Calculated properties

According to ωB97M-V//ωB97X-D3(BJ), gaseous OsI (name: osmium monoiodide) (remark: not a one-electron transition, so may not be a spectrum's first strong band) has an Os 5d character of the orbital vacated on vertical ionization of 79 %, an I 5p character of the orbital vacated on vertical ionization of 20 % and a √⟨r²⟩ of the orbital emptied upon vertical ionization of 1.6 Å.